Computed values

With HSE06 on r2SCAN geometries, we obtain for F-substituted rutile GeO2 (P42/mnm) ([F] = 2.2×10²¹ cm⁻³, 3.12% of O sites) (periodic array of neutral dopants, at the undoped r2SCAN lattice, no spin-orbit coupling) (remark: not checked against measurements) a root-mean-square matrix element for electron scattering by dopants, multiplied by the cell volume, at wavevector transfer 0.90 Å⁻¹ and 1.89 eV from the band edge of 37 eV Å³.
Calculations on Ar bound to the Si vacancy in ZrSi2 (Cmcm, #63) (the lowest of the inequivalent Si sites, Ar next to 12 Si and 4 Zr) with DFT (r2SCAN) yield a Bader charge on Ar of -0.19 e and an Ar Bader volume of 16.9 Å3.
Calculations on an Al vacancy near the interface of SiO2 on the polar faces of Al0.25Ga0.75N (1.4 Å into the Al0.25Ga0.75N from interface 2, the N face, (000-1), of Al0.25Ga0.75N against SiO2, at a site bonded to 4 N) with hybrid DFT (HSE06) (remark: one site in one model) yield a total spin magnetic moment (q = -1) of 2 Bohr magnetons, a nearest N–N spacing across the vacancy for q = -1 of 3.51 Å and a maximum on-site spin moment from Hirshfeld partitioning, on N, charge state -1 of 0.77 Bohr magnetons.
With HSE06+rVV10 on r2SCAN+rVV10 geometries, we obtain for lone cadmium adatom on suspended monolayer 1H-WSe2 with one oxygen dopant replacing an Se atom of the upper face (remark: the same calculation in r2SCAN+rVV10 missed its lab check) an adsorption energy at the most stable site, relative to the isolated atom (positive = bound) of 0.43 eV, a transition-state energy for penetration relative to the free atom of 5.10 eV, an energy of the lowest-energy site referenced to the adatom on the pristine sheet of -0.19 eV and a ΔE_TS for passing through the sheet (ref. adatom on pristine sheet) of 5.34 eV.
Calculations on ZrO2 (polar orthorhombic Pca2₁) doped with Zn on 3.12% of the cation sublattice and charge-balanced by vacancies on 1.56% of O sites ((001) film at -2% biaxial strain, one quasi-random Zr31ZnO63 cell, uniform polarization reversal through the tetragonal structure) with DFT (r2SCAN) (remark: not checked against measurements) yield a polarization reversal barrier of 33.2 meV per formula unit, an end-point energy difference of the switching path (final minus initial) at fixed dopant arrangement of 10.1 meV per formula unit and a spontaneous polarization P_s (half the switched charge along c) of 54.3 μC/cm².
With PBEsol ΔSCF on r2SCAN+rVV10 geometries, we obtain for a Ti atom (in C4H13N2OTi; bonded to O and 2 N, and to 2 O of the surface) of the adsorbed product of the step O-Ti(NMe2)3* + H2O → O-Ti(NMe2)2(OH)* + HNMe2 (earlier: Ti(NMe2)4 binds at O-H and loses NMe2 as HNMe2) on a-InGaZnO4 with OH coverage of 6.9 nm⁻² (coverage 0.86 per nm²) (remark: not checked against measurements; one small patch, and a learned potential made the glass; the surface is metastable, as it has a lower form; the product may have lower forms; less sure for a transition metal in a compound) a core-level Ti 2p3/2 binding-energy shift (relative to Ti bonded to 4 N in gaseous Ti(NMe2)4) of 0.83 eV.
Calculations on cubic ZnS (F-43m) with Cl on 3.12% of the S sites (8.0×10²⁰ cm⁻³) (periodic array of neutral dopants, at the undoped r2SCAN lattice, no spin-orbit coupling) with DFT (r2SCAN) (remark: not checked against measurements; the sampled k-points may miss some valleys) yield an E_F − E_CBM of 0.989 eV.
Calculations on the reaction Ru(C2H5)Cp(CO)2* → Ru(cyclo[CCHCHCHCH])(C2H5)(CO)2* + H* on Ru(10-15) precovered with 8.9 O per nm² (1.69 nm² cell) with rev-vdW-DF2 (remark: this method missed its lab check on clean surfaces' barriers; the layer has a lower arrangement that the search missed; the layer rearranges into a higher form than its reference, and a lower one may exist; the search may have missed a lower arrangement of the layer) yield an apparent activation barrier, referenced to the gas-phase reactant of -1.24 eV.
With HSE06 on r2SCAN geometries, we obtain for a Zn atom (bonded to 4 O; 1.99 Å from the defect) at an O vacancy (charge +2; the missing O was bonded to 1 In and 2 Zn; nearest metals Zn at 2.0 Å, Zn at 2.1 Å, In at 2.2 Å, Zn at 3.4 Å and Zn at 3.6 Å) in a-In-Zn-O (cation ratio In:Zn = 1:1) (remark: such values missed their lab check; a learned potential made the glass) a C_Q(⁶⁷Zn) of 13.4 MHz.
Calculations on N2H4 adsorbed on Ir(111) precovered with 1.2 (EtCp) per nm² (1.61 nm² cell) with RPBE//rev-vdW-DF2 (remark: the same calculation in rev-vdW-DF2 missed its lab check on clean surfaces; the clean surface's cell may differ in width) yield a change in E_ads with respect to the pristine surface (positive = less strongly bound) of 0.12 eV.
With r2SCAN with a full core hole, we obtain for an O atom (of a hydroxyl; neighbours Zn at 2.02 Å (which has 5 O), In at 2.17 Å (6 O), Zn at 2.18 Å (5 O); H at 0.981 Å; 0.98 Å from the defect) at interstitial H (charge +1; as a hydroxyl; nearest metals Zn at 2.4 Å, Ga at 2.4 Å, In at 2.4 Å, Zn at 2.6 Å and In at 2.7 Å) in amorphous In-Ga-Zn-O (In:Ga:Zn = 2:1:3) (remark: such values missed their lab check; a learned potential made the glass; includes a lasting rearrangement of the glass) a defect-induced shift of the same atom's O K-edge onset of 2.15 eV and a centre-of-gravity shift of the O K-edge absorption spectrum with respect to the same atom in the defect-free cell of 0.98 eV.
Calculations on Mg and Hf co-doped wurtzite GaN (8.33% and 8.33% of cation sites, respectively) ((0001) film at -2% biaxial strain, one quasi-random Ga40Mg4Hf4N48 cell, uniform polarization reversal through the layered hexagonal structure) with DFT-LDA (remark: the same calculation in r2SCAN+rVV10 missed its lab check; real films switch at far lower fields) yield an ideal coercive field from the steepest point of the switching energy profile, forward of 44.0 MV/cm and an intrinsic switching field from the maximum slope of the energy path, backward of 43.2 MV/cm.
Calculations on Ti on Hf's site next to a vacancy of Si in HfSiO4 (I41/amd) (charge -3, spin 1/2, about Cs symmetry, nucleus: O with 1 Si at 1.62 Å and 2 Hf at 2.26 to 2.27 Å, 2.21 Å from the atom with the most spin) with r2SCAN on HSE06 geometries yield an electric quadrupole interaction constant eQV_zz/h of O-17 of -3.89 MHz and an atomic spin population (Voronoi partitioning) of 0.091 electrons.
Calculations on thermal ALD of Ni on Ni(111) from Ni(EtCp)2, then O2, then CH3OH (doses: 10 Pa for 2 s then 100 Pa for 10 s then 100 Pa for 10 s, with 5 s purges) with a mean-field microkinetic model on r2SCAN+rVV10//rev-vdW-DF2 (worse than guessing on published processes) (remark: this model missed its lab check; the model has no sink for the precursor's carbon, so any that stays limits growth; saturation is unsure, as dense layers rebuild the surface; no growth of Ni, with solid NiO favoured; that may be false, as this functional puts deposition too far uphill) yield a net number of Ni atoms deposited per unit area per cycle at 100 °C of 0.00 atoms/nm².
With rev-vdW-DF2, we obtain for single-layer PtS2 stacked on polar single-layer CuGaP2Se6 (√3×√3 on 1×1 cells, rotated by 30°, the polar layer strained to fit, the polar layer's dipole away from PtS2, which lies on its side without the Cu) (remark: not checked against measurements; the polarity is only the starting one, as the polar layer doesn't keep both; sensitive to the choice of valence shells) an interlayer E_bind of 21.18 meV/Å² and a vertical separation between the closest atomic planes of neighboring layers of 2.950 Å.
Calculations on the second transition state in the aqueous cleavage of the Si-Si bond of SiF3-SiH2CH3 (a cluster model of carbon-doped silicon) by water (3 further explicit waters, in pure water, associative path; at this point: Si-O forms) with B3LYP-D4/C-PCM yield a length of the Si–Si bond to the leaving group of 2.343 Å, an imaginary frequency (absolute value) of 52 cm⁻¹, an interatomic distance r(Si-O) for the developing bond of 2.650 Å and an angle between the forming bond and the leaving-group bond of 76 deg.
With rev-vdW-DF2, we obtain for the band of the O-H stretch of OH bonded to Si (one mode per cell) at the reacting site after the step O-H* + HfCl4 → O-HfCl3* + HCl on α-quartz SiO2(10-10) with a vicinal OH density of 7.6 per nm² (1.3 nm² cell) (remark: such values missed their lab check in r2SCAN+rVV10; the product may have lower forms) a harmonic normal-mode frequency of 3661 cm⁻¹.
With optB88-vdW//rev-vdW-DF2, we obtain for the reaction SiH3N(CH3)2* → SiH2N(CH3)2* + H* on Ni/Si-terminated NiSi(111) precovered with 2.6 PF3 per nm² (1.16 nm² cell) (remark: the same calculation in rev-vdW-DF2 missed its lab check on clean surfaces' barriers; the saddle has no imaginary mode on a rigid slab; the layer rearranges into a higher form than its reference, and a lower one may exist) an apparent activation barrier, referenced to the gas-phase reactant of -0.73 eV.
Calculations on a Rh substitutional on Zn in Zn4SeS3 (P-43m, #215) (an ordered alloy) with r2SCAN with HSE06 band edges yield a minimum stable charge q_min of -1 e.
With r2SCAN molecular dynamics, we obtain for the recoil ejection of SiO from the surface of initially bare β-Si3N4(10-10), then modified (2 N replaced by 3 O: 6.0 per nm²) (kick along the outward normal to the group SiO as a whole with ligands that it shared with its neighbours, which has 3 Si-O and 1 O-Si bonds to the surface and whose Si lies 2.42 Å below the highest atom, 1.32 nm² cell at 0 K, one trajectory after a recoil of 29.02 eV) a potential energy change at 47.76 fs of 17.90 eV, a potential energy change at 63.71 fs of 21.67 eV, a potential energy change at 87.63 fs of 23.08 eV and a potential energy change at 124.79 fs of 22.12 eV.
Calculations on the reaction Ga-O + HCl → Ga-Cl + H-O of one molecule with one Ga-O bond in Ga2O3 with an amorphous structure (at one 2.03 Å bond picked for a low transition state, with the attacked Ga bonded to 5 O, and the leaving O to 4 Ga at angles of 92°, 94° and 138° to the bond) with rev-vdW-DF2 on r2SCAN+rVV10 geometries (remark: the same calculation in r2SCAN+rVV10 missed its lab check on reaction energies; a learned potential made the glass; other bonds change too; the search is unsure in glasses with a metal; the molecule splits at another bond first) yield a ΔE_r with respect to the isolated gas molecule and the empty glass host (exothermic if < 0) of 0.03 eV.
With hybrid DFT (HSE06), we obtain for H interstitial in an amorphous In-Hf mixed oxide (In:Hf = 5:1 by moles of metal) (remark: a learned potential made the glass; not checked against measurements; in r2SCAN it would probably ionise first at some sites) a σ(E_a,min) over sites for a single metal-to-metal H hop, q = -1 of 0.36 eV.
With PBEsol on r2SCAN geometries, we obtain for vacancy-assisted Bi migration in RuAl (Pm-3m, #221) (on Ru's site, paired with a vacancy of Ru) (remark: not checked against measurements; may not be converged with the cell's size) a vacancy–solute binding energy, positive for attraction of 0.29 eV.
With r2SCAN on r2SCAN+rVV10 geometries, we obtain for an F atom (bonded to Al of the surface; the lower in binding energy of 2 such; one of 2 alike) of reacted hexafluorobutadiene (split into 3 × F (on Al) and C4F3 (on Al and N)) on bare AlN (10-10) substrate (coverage 1.08 per nm²) (remark: other products may be lower) a Bader effective charge of fluorine in the ground state of -0.86 e, a q_Bader(F) with the core hole (hole charge included) of -0.01 e, a ΔN_Bader of the adsorbate (core-hole state minus ground state, overestimates charge transfer) of 0.12 and an initial-state ΔBE(F 1s) range across like atoms (max − min) of 0.06 eV.